Calculated properties

crystal & space group & case & theory & remark & result \\
\hline
inverse trirutile Cr$_2$WO$_6$ & - & (100) surface plane, top layer 3 O, then Cr$_2$W & r2SCAN+U & - & moment within spheres of topmost atoms (Cr) 2.23 μB \\
rhombohedral lithium iron germanide LiFe$_6$Ge$_4$ & R$\bar{3}$m & (10$\bar{1}$1) surface plane, top layer a half layer of Li, then FeGe & r2SCAN meta-GGA & - & moment within spheres of topmost atoms (Fe) 2.84 μB \\
inverse spinel NiGa$_2$O$_4$ & P4$_1$22 & (110) surface plane, top layer a half layer of Ga, then NiGaO$_4$ & r2SCAN+U & - & moment within spheres of topmost atoms (Ni) 1.64 μB \\
MnFeGe & Pmmn & (100) surface, ending in half a plane of MnFeGe over MnFeGe & r2SCAN meta-GGA & - & moment within spheres of topmost atoms (Mn) 3.85 μB; moment within spheres of topmost atoms (Fe) 2.69 μB \\
CeCo2Si2 & I4/mmm & (001) surface, ending in half a plane of Ce over Si & r2SCAN meta-GGA & - & moment within spheres of topmost atoms (Ce) 0.96 μB; moment within spheres of topmost atoms (Co) 0.77 μB \\
trigonal titanium indium nitride Ti$_6$In$_2$N & P$\bar{3}$m1 & (10$\bar{1}$0) surface plane, top layer TiIn, then 2 Ti & r2SCAN meta-GGA & - & moment within spheres of topmost atoms (Ti) 0.67 μB \\
tetragonal yttrium titanium silicide YTiSi & P4/nmm & (101) surface plane, top layer Si, then Ti & r2SCAN meta-GGA & - & moment within spheres of topmost atoms (Ti) 0.57 μB \\
orthorhombic YFeO$_3$ & Pnma & (121) surface plane, top layer O, then 2 O, O and O & r2SCAN+U & - & moment within spheres of topmost atoms (Fe) 3.76 μB \\
rhombohedral barium copper iridium oxide Ba$_2$Cu$_2$IrO$_6$ & R$\bar{3}$m & (01$\bar{1}$2) surface plane, top layer BaO, then Cu & r2SCAN meta-GGA & - & moment within spheres of topmost atoms (Ir) 0.64 μB \\
tetragonal scandium zirconium molybdenum oxide ScZrMoO$_6$ & P4$_2$nm & (110) surface plane, top layer O, then 2 O & r2SCAN+U & - & moment within spheres of topmost atoms (Mo) 0.43 μB \\
MnSnSb & Fmmm & (111) surface, ending in Sn over Mn & r2SCAN meta-GGA & - & moment within spheres of topmost atoms (Mn) 3.94 μB \\
MnPt & P4/mmm & (001) surface, ending in half a plane of Mn over Pt & r2SCAN meta-GGA & - & moment within spheres of topmost atoms (Mn) 4.20 μB \\
cubic manganese palladium arsenide MnPd$_2$As & Fm$\bar{3}$m & (100) surface plane, top layer a half layer of MnAs, then 2 Pd & r2SCAN meta-GGA & - & moment within spheres of topmost atoms (Mn) 4.19 μB \\
monoclinic PbFe$_2$(AsO$_4$)$_2$(OH)$_2$ & C2/m & (001) surface plane, top layer a half layer of PbO$_2$, then As & r2SCAN+U & - & moment within spheres of topmost atoms (Fe) 4.00 μB \\
monoclinic CuMn(PO$_4$)$_2$ & P2$_1$/m & (10$\bar{1}$) surface plane, top layer 2 O, then O & r2SCAN meta-GGA & - & moment within spheres of topmost atoms (Mn) 2.43 μB; moment within spheres of topmost atoms (Cu) 0.68 μB \\
tetragonal europium gold silicide EuAu$_2$Si$_2$ & I4/mmm & (001) surface plane, top layer a half layer of Eu, then Si & r2SCAN meta-GGA & - & moment within spheres of topmost atoms (Eu) 6.84 μB \\
cubic TbMgCo$_4$ intermetallic & F$\bar{4}$3m & (110) surface plane, top layer a half layer of Co, then TbMgCo$_2$ & r2SCAN meta-GGA & 4f moments left out & moment within spheres of topmost atoms (Co) 1.99 μB \\
hexagonal MnPtGa & - & (0001) surface plane, top layer a half layer of Mn, then PtGa & r2SCAN meta-GGA & - & moment within spheres of topmost atoms (Mn) 4.21 μB \\
CoPtF6 & R-3 & (0001) surface, ending in half a plane of Co over 3 F & r2SCAN+U & - & moment within spheres of topmost atoms (Co) 2.59 μB \\
orthorhombic ScMn$_2$ intermetallic & Cmcm & (001) surface plane, top layer a half layer of Mn, then Sc & r2SCAN meta-GGA & - & moment within spheres of topmost atoms (Mn) 4.12 μB \\
orthorhombic UTeS & Pnma & (100) surface plane, top layer U, then S & r2SCAN meta-GGA & - & moment within spheres of topmost atoms (U) 1.96 μB \\
tetragonal vanadium antimonide V$_5$Sb$_4$ & I4/m & (100) surface plane, top layer Sb, then V & r2SCAN meta-GGA & - & moment within spheres of topmost atoms (V) 2.00 μB \\
rhombohedral scandium iron germanide ScFe$_6$Ge$_4$ & R$\bar{3}$m & (0001) surface plane, top layer a half layer of ScGe$_2$, then 3 Fe & r2SCAN meta-GGA & - & moment within spheres of topmost atoms (Fe) 2.78 μB \\
betaII-Li$_2$MnSiO$_4$ & - & (010) surface plane, top layer Li$_2$O$_2$, then MnSiO & r2SCAN+U & - & moment within spheres of topmost atoms (Mn) 4.04 μB \\